{"compound": "HCOOH* → HCOO* + H* on Mo(321) precovered with 2.7 CH2CHCH2/nm²", "system": "supercell area of 1.11 nm²", "method": "optB88-vdW//rev-vdW-DF2", "remark": "the same calculation in rev-vdW-DF2 missed its lab check on clean surfaces' barriers; any barrier to entering the layer is left out", "energy of the activated complex relative to the reactant in the gas phase [eV]": -1.38}
{"compound": "HCOOH(ads) → COOH(ads) + H(ads) on MeCp-covered Ir(111) (1.9 MeCp/nm²)", "system": "supercell area of 1.61 nm²", "method": "r2SCAN+rVV10//rev-vdW-DF2", "remark": "the same calculation in rev-vdW-DF2 missed its lab check on clean surfaces' barriers; any barrier to entering the layer is left out", "energy of the activated complex relative to the reactant in the gas phase [eV]": -0.50}
{"compound": "Ru(acac)2(CO)2* → Ru(CH3C(O)CHC(CH2)O)(acac)(CO)2* + H* on Ru(0001) with 5.0 CH3 nm⁻² preadsorbed", "system": "1.59 nm² cell, acac: acetylacetonate", "method": "r2SCAN+rVV10//rev-vdW-DF2", "remark": "the same calculation in rev-vdW-DF2 missed its lab check on clean surfaces' barriers; any barrier to entering the layer is left out", "energy of the activated complex relative to the reactant in the gas phase [eV]": -2.01}
{"compound": "MoBr4* dissociation into MoBr3* and Br* on the Si-terminated (112) surface of tetragonal MoSi2 with 8.1 preadsorbed Cl atoms per nm²", "system": "supercell area of 1.24 nm²", "method": "rev-vdW-DF2", "remark": "this method missed its lab check on clean surfaces' barriers; the layer has a lower arrangement that the search missed; the saddle has no imaginary mode on a rigid slab; the surface itself rearranges; the layer rearranges into a higher form than its reference, and a lower one may exist; may include a further rebuilding of the surface", "energy of the activated complex relative to the reactant in the gas phase [eV]": 0.72}
{"compound": "SiH2I2* dissociation into SiH2I* and I* on the Si-terminated (112) surface of tetragonal WSi2 with 6.4 preadsorbed Br atoms per nm²", "system": "supercell area of 1.24 nm²", "method": "rev-vdW-DF2", "remark": "this method missed its lab check on clean surfaces' barriers; the layer has a lower arrangement that the search missed; the surface itself rearranges; the layer rearranges into a higher form than its reference, and a lower one may exist", "energy of the activated complex relative to the reactant in the gas phase [eV]": 1.40}
{"compound": "surface reaction Ti(CH3)Cl3_ad → Ti(CH2)Cl3_ad + H_ad on Al-terminated Al3Ti(110) in the presence of 10.0 coadsorbed Cl per nm²", "system": "supercell area of 1.4 nm²", "method": "optB88-vdW//rev-vdW-DF2", "remark": "the same calculation in rev-vdW-DF2 missed its lab check on clean surfaces' barriers; the layer has a lower arrangement that the search missed; the surface itself rearranges; the layer rearranges into a higher form than its reference, and a lower one may exist; may include a further rebuilding of the surface; a lower path may have been missed", "energy of the activated complex relative to the reactant in the gas phase [eV]": 1.70}
{"compound": "reaction Rh(hfac)(CO)2* → Rh(hfac)(CO)* + CO* on Rh(211) precovered with 1.1 hfac per nm²", "system": "1.78 nm² cell, hfac: hexafluoroacetylacetonate", "method": "RPBE//rev-vdW-DF2", "energy of the activated complex relative to the reactant in the gas phase [eV]": 0.76}
{"compound": "the reaction Ni(dmap)2* → Ni(dmap)* + dmap* on Al/Ni-terminated NiAl(110) precovered with 11.0 H per nm²", "system": "1.64 nm² cell, dmap: 1-dimethylamino-2-propoxide", "method": "r2SCAN+rVV10//rev-vdW-DF2", "remark": "the same calculation in rev-vdW-DF2 missed its lab check on clean surfaces' barriers; the barrier may be far too high, as the path may not begin at the reactant's lowest pose; the saddle has no imaginary mode on a rigid slab; the surface itself rearranges; a lower path may have been missed; any barrier to entering the layer is left out; DFT didn't follow the whole path", "energy of the activated complex relative to the reactant in the gas phase [eV]": -1.10}
{"compound": "elementary step Co(CH2CHCH2)(CO)3* → Co(CO)3* + CH2CHCH2* on CoSi2(110) with mixed Co/Si termination", "method": "r2SCAN+rVV10//rev-vdW-DF2", "remark": "the same calculation in rev-vdW-DF2 missed its lab check; the path may rise further; only an estimate, as no saddle converged; further bonds break past the saddle", "energy of the activated complex relative to the reactant in the gas phase [eV]": -0.50}